First-principles data

| Compound | System | Theory | Remark | Result |
|---|---|---|---|---|
| reaction MoF$_6$(g) + 7/6 Si$_3$H$_8$(g) → MoSi$_2$(s) + 3/2 SiF$_4$(g) + 14/3 H$_2$(g), per MoF$_6$ consumed | - | CCSD(T) with measured sublimation enthalpies and rev-vdW-DF2's formation energy of the solid | - | ΔH(298 K) of reaction -11.58 eV |
| cation-terminated In$_{0.5}$Ga$_{0.5}$As(001)/Al$_2$O$_3$ heterostructure | Ga atom (bonded to 3 As at 2.38 to 2.44 Å; 3.2 Å from the defect's centre; 3.9 Å into the In0.5Ga0.5As from the interface) at an As vacancy (charge +1; 1.9 Å into the In0.5Ga0.5As from the interface) in a stack | HSE06 ΔSCF | atoms' shifts narrowly missed their lab check; one small model of the interface; the alloy is an ordered stand-in | E$_B$(Ga 2p) − ⟨E$_B$⟩(Ga 2p inside defect-free In$_{0.5}$Ga$_{0.5}$As) 0.48 eV |
| substitutional Sn on the B site next to V_N in suspended monolayer h-BN | - | r2SCAN+rVV10 | depends on the cell's size; a lower bound, as the guest's own compounds aren't counted; not checked against measurements | E$_{form}$ (neutral, B-rich, α-Sn reservoir) 5.97 eV; E$_{form}$ (neutral, N-rich, α-Sn reservoir) 5.97 eV |
| CHC(C)O* dissociation into CCO* and CH* on O-precovered Rh(211) (16.9 O/nm²) | 1.07 nm² cell | optB88-vdW//rev-vdW-DF2 | the same calculation in rev-vdW-DF2 missed its lab check on clean surfaces' barriers; the surface itself rearranges; the layer rearranges into a higher form than its reference, and a lower one may exist; an adsorbed state may be short-lived; the layer has a lower arrangement that the search missed; may include a further rebuilding of the surface; the layer is metastable | energy barrier for the surface reaction from the adsorbed initial state 0.72 eV |